- P-4m2 Si3Ge with 7.5×10²⁰ Tl atoms/cm³ occupying 2.08% of the Si positions, chemically ordered alloy, neutral supercell dopants, site coordinated by 2 Si + 2 Ge, host r2SCAN lattice constants, mm2 site symmetry, SOC neglected: DFT-r2SCAN (remark: not checked against measurements; another form is close in energy, and other methods may prefer it) number of free holes contributed by each dopant atom 1
- Mg-substituted InSb (F-43m, 3.12% Mg occupancy on the In site, 4.5×10²⁰ cm⁻³), ordered neutral dopants, r2SCAN+rVV10 lattice parameters of the pristine host, spin-orbit coupling neglected: LAK on r2SCAN geometries (remark: not checked against measurements) number of free holes contributed by each dopant atom 1
- Mg-substituted AlSb (F-43m, 3.12% Mg occupancy on the Al site, 5.4×10²⁰ cm⁻³), ordered neutral dopants, r2SCAN+rVV10 lattice parameters of the pristine host, spin-orbit coupling neglected: TASK on r2SCAN geometries (remark: not checked against measurements) number of free holes contributed by each dopant atom 1
- Mg-substituted AlP (F-43m, 3.12% Mg occupancy on the Al site, 7.6×10²⁰ cm⁻³), periodically repeated neutral dopants, lattice constants fixed at the undoped r2SCAN values, no SOC: HSE06 on r2SCAN geometries (remark: not checked against measurements) number of free holes contributed by each dopant atom 1, computed Eg (undoped host) 2.285 eV
- zinc-doped germanium (Fd-3m) with a substitutional dopant concentration of 6.8×10²⁰ cm⁻³ (1.56 at.%), periodically doped with neutral impurities, r2SCAN cell parameters from before doping, excluding SOC, CB edge read at the L point: HSE06 on r2SCAN geometries (remark: not checked against measurements) number of free holes contributed by each dopant atom 2
- P-4m2 InAlP2 doped with 6.8×10^20 cm^-3 C on P sites (3.12% substitution), long-range-ordered alloy, regularly spaced neutral dopants, constrained to the pristine r2SCAN cell, no SO coupling: LAK on r2SCAN geometries (remark: not checked against measurements) number of free holes contributed by each dopant atom 1
- P-4m2 Si3Ge with 1.9×10²⁰ Ga atoms/cm³ occupying 1.56% of the Ge positions, long-range-ordered alloy, regularly spaced neutral dopants, constrained to the pristine r2SCAN cell, no SO coupling: LAK on r2SCAN geometries (remark: not checked against measurements) number of free holes contributed by each dopant atom 1
- B-substituted diamond (Fd-3m, B/(B+C) = 3.12%, B content 5.5×10²¹ cm⁻³), periodically repeated neutral dopants, lattice constants fixed at the undoped r2SCAN values, no SOC: TASK on r2SCAN geometries (remark: not checked against measurements) number of free holes contributed by each dopant atom 1
- Ge-substituted BAs (F-43m, 1.56% Ge occupancy on the As site, 5.7×10²⁰ cm⁻³), periodically repeated neutral dopants, lattice constants fixed at the undoped r2SCAN values, no SOC: DFT-r2SCAN (remark: not checked against measurements) number of free holes contributed by each dopant atom 1
- InAlP2 (P-4m2) with Mg on 6.25% of the Al sites (6.8×10²⁰ cm⁻³), ordered alloy, periodic array of neutral dopants, at the undoped r2SCAN lattice, no spin-orbit coupling: DFT-r2SCAN (remark: not checked against measurements) number of free holes contributed by each dopant atom 1
- heavily cadmium-doped germanium (Fd-3m, 3.12% of sites substituted, 1.4×10²¹ cm⁻³), periodically doped with neutral impurities, r2SCAN cell parameters from before doping, excluding SOC, CB edge read at the L point: TASK on r2SCAN geometries (remark: not checked against measurements) number of free holes contributed by each dopant atom 2
- P-4m2 Si3Ge with 1.9×10²⁰ In atoms/cm³ occupying 0.521% of the Si positions, chemically ordered alloy, neutral supercell dopants, site coordinated by 2 Si + 2 Ge, host r2SCAN lattice constants, mm2 site symmetry, SOC neglected: TASK on r2SCAN geometries (remark: not checked against measurements; another form is close in energy, and other methods may prefer it) number of free holes contributed by each dopant atom 1